Task: estimate the DD-PBE0 on HSE06 geometries result for substitutional titanium on the magnesium site paired with an oxygen monovacancy in periclase (MgO) (charge -1, spin 3/2, about C4v symmetry, nucleus: Mg with 5 O at 2.12 to 2.13 Å, 3.92 Å from the atom with the most spin) (remark: the isotropic part lacks core polarization).
Answer: ²⁵Mg Fermi contact term a<sub>iso</sub> 5.48 MHz and anisotropic ²⁵Mg hyperfine coupling constant b (A∥ = a + 2b) 0.18 MHz